First-principles data

compound & symmetry & case & method & remark & result \\
\hline
Mg2ZnSi & - & film with its surfaces parallel to the (010) planes, approximately 8 Å thick, indexed in the ordered unit cell, with Al on the outermost Mg sites & r2SCAN & - & D(E) averaged from about 0.2 eV below to about 0.2 eV above EF 0.374 states/eV per atom \\
MgZnS2 & Pmc21, #26 & (010) facet, 20.3 Å thick & PBEsol & - & VBM depth below vacuum 6.1 eV \\
wurtz-stannite Cu2HgSiS4 & - & Ga_Hg, on 1 of 4 sublattice sites & r2SCAN & - & ΔE_sub 0.1 eV \\
NiCu3 & C2/m, #12 & - & r2SCAN & - & lattice parameter along the a axis 5.048 angstrom; unit cell dimension b 5.048 angstrom; unit-cell parameter c 7.425 angstrom \\
CaCo2As2 & P4/nmm, #129 & (100) facet, 6.1 Å thick & r2SCAN & doubtful & E_vac − EF 3.9 eV \\
Y3SbO7 & Cmcm, #63 & Bi_Sb, on 1 of 4 sublattice sites & LDA & doubtful: it includes the strain energy of another functional's geometry & ΔE_sub 2.6 eV \\
K2HTiF7 & P21/m & S substituting for F (site 2 of 5), 1 in 28 & HSE06 & - & calculated widest gap in the density of states around EF 2.485 eV; calculated occupied-unoccupied gap 2.485 eV; total spin moment per cell 1 μB \\
In5AlP4Sb2 & Pmm2 & - & r2SCAN & - & lattice parameter along the a axis 4.261 angstrom; unit cell dimension b 12.88 angstrom; unit-cell parameter c 6.050 angstrom \\
Mg2Cd3S3Se2 & Cm & P substituting for S (next to 1 Cd and 3 Mg), 1 in 9 & PBEsol & doubtful: the moment doesn't fit the electron count, so bands are partly filled on this k-mesh & total spin moment per cell 0.693 μB; maximum site-projected spin moment 0.254 μB \\
Nb15In & Pm-3m, #221 & neutral In_Nb (site 3 of 4), 32 atoms/cell & HSE06 & - & D(E) averaged from about 0.4 eV below to about 0.4 eV above EF 0.857 states/eV per atom \\
Li4NbFe3O12 & P2, #3 & neutral v_Li (site 4 of 4), 40 atoms/cell & PBEsol & not the ground state & calculated occupied-unoccupied gap 0.000 eV \\
IrPd3Ni4Si8 & Cm, #8 & neutral v_Pd (next to 2 Ni, 2 Pd and 6 Si), relative to the pure elements, supercell of 32 atoms & HSE06 & doubtful: it includes the strain energy of another functional's geometry & E_form 2.5 eV \\
LiBa2PtO6 & Fm-3m & Pd substituting for Pt, 1 in 4 & PBEsol & doubtful: two programs disagree under PBEsol & ΔE_sub 1.9 eV \\
LaAg2O4 & I41/a, #88 & neutral v_La, 28 atoms/cell & r2SCAN & - & D(E) averaged from about 0.4 eV below to about 0.4 eV above EF 0.328 states/eV per atom \\
AgAl & C2/m & (100) surface, 8.2 Å film & vdW-DF-C09 & doubtful & D(E) averaged from about 0.2 eV below to about 0.2 eV above EF 0.301 states/eV per atom \\
GeSH2 & Cm & neutral S-on-Ge antisite, 36-atom cell & rVV10 & doubtful: it relaxed to a cell whose proportions differ from the given one's by over 8% & calculated widest gap in the density of states around EF 0.893 eV; calculated occupied-unoccupied gap 0.265 eV \\
Y8Sb3Te4 & C2/m, #12 & P_Te (site 3 of 3), on 1 of 8 sublattice sites & PBEsol & - & D(E) averaged from about 0.4 eV below to about 0.4 eV above EF 0.438 states/eV per atom \\
BNbO4 & F-43m & (110) surface, 5.4 Å film & r2SCAN & - & calculated bandgap 0.8 eV \\
Ru2Co & P-3m1 & (0001) surface, 12.6 Å film & MACE-MPA-0 (machine-learned potential) & - & surface energy σ 2.5 J/m2 \\
Ca2FeN2 & C2/m, #12 & (001) facet, 11.2 Å thick & PBEsol & not the ground state & surface energy σ 1.2 J/m2 \\
Hf4SSe7 & Pm & - & HSE06+D3(BJ) & - & calculated widest gap in the density of states around EF 1.163 eV; calculated occupied-unoccupied gap 1.163 eV \\
Ti6CuAl5 & Cmmm, #65 & neutral v_Ti (next to 6 Al, 2 Cu and 4 Ti), 36 atoms/cell & HSE06 & - & D(E) averaged from about 0.4 eV below to about 0.4 eV above EF 0.618 states/eV per atom \\
Cu9Zn2Ge & P4/mmm, #123 & neutral Zn_Ge, 48 atoms/cell & HSE06 & - & D(E) averaged from about 0.4 eV below to about 0.4 eV above EF 0.227 states/eV per atom \\
ErSeI & Pmmn, #59 & two-dimensional crystal, 2L & r²SCAN+D3(BJ) & not the ground state; doubtful: the cells may be in different spin or electronic states, so their differences needn't come from the stated change & energy of cleavage -0.7 J/m2 \\